Calculated properties

According to rev-vdW-DF2, (CH3)2NNH2 adsorbed on Pt(111) has a shortest N-Pt distance (adsorbate N, surface Pt) of 2.16 Å, a r(C–N) within the adsorbate of 1.45 Å and a d_N–N of the adsorbed species of 1.42 Å.